| formula | case | theory | remark | E_vac − E_CBM [eV] |
|---|---|---|---|---|
| GaS | sheet, -0.8% uniaxial strain in its plane, at right angles to a shortest lattice vector | HSE06@PBE | - | 3.55 |
| CdI2 | sheet, +1% biaxial strain in its plane | HSE06@PBE | - | 3.50 |
| GeSnS2Se2 | freestanding sheet, biaxial in-plane strain ε = +2.4% | PBEsol | - | 5.71 |
| Bi4O3Te3 | freestanding sheet | PBE+D4 | - | 4.67 |
| WSe2 | freestanding sheet, biaxial in-plane strain ε = +2% | PBEsol | - | 3.80 |
| Tl3Ga3S2Se4 | sheet | PBE | doubtful | 4.39 |
| B2PN | freestanding sheet, uniaxially strained by +1.6% along a shortest lattice vector, transverse dimensions unchanged | PBE | - | 3.23 |
| Sb2SeTe2 | freestanding sheet | HSEsol | - | 4.30 |
| Sb2Te3 | freestanding sheet | HSE06 | - | 4.14 |
| GeSb2Te4 | freestanding sheet | r²SCAN+rVV10 | doubtful | 4.69 |
| Ga2TeSe | freestanding sheet | HSE06@PBE | doubtful | 3.93 |
| MoTe2 | freestanding sheet | PBE | - | 3.90 |
| ZnMgSn6O8 | freestanding sheet | HSE06 | doubtful | 1.86 |
| GaIn3Te4 | freestanding sheet, in the In3GaSe4 lattice | PBEsol | doubtful | 3.80 |
| WS2 | freestanding sheet, uniaxial ε = -0.5% along the shortest lattice translation | r²SCAN | - | 3.99 |
| BiSb3S6 | freestanding sheet | HSE06@PBE | - | 4.84 |
| Ga6Te3SeS2 | freestanding sheet | r²SCAN | doubtful | 3.73 |
| GeAsSe | freestanding sheet | HSE06+D3(BJ) | - | 3.43 |
| SbInSeTe2 | freestanding sheet | r²SCAN | doubtful | 4.31 |
| Pb2ZnO3 | freestanding sheet, in the ZnSn2O3 lattice | PBE | - | 2.18 |
| SnGeSe2 | freestanding sheet | HSE06 | - | 3.80 |
| ZrHf3Se8 | freestanding sheet, uniaxial ε = +1.5% along the shortest lattice translation | PBEsol | - | 5.13 |
| Ge3SSe5 | freestanding sheet, in the Pt3SSe5 lattice | PBE | doubtful | 5.77 |
| Sc2Sb2SeS3Te2 | freestanding sheet | HSE06 | doubtful | 4.57 |